Calculated properties

| compound | space group | system | functional | energy relative to the unstrained cell [meV/atom] | mean in-plane stress, positive in tension [GPa] |
|---|---|---|---|---|---|
| ordered TiGe0.5Si1.5 | C2, #5 | -3% (001) biaxial strain | PET-OMat-S (machine-learned potential) | 24.18 | -9.410 |